Q: What does CAM-B3LYP give for ordered Mg₂Si₀.₅Ge₀.₅Se₄ (F4̄3m, no. 216)?
A: The ΔH_mix relative to Mg₂SiSe₄ (Fd3̄m) and Mg₂GeSe₄ (Fd3̄m) is -0.718 meV atom⁻¹.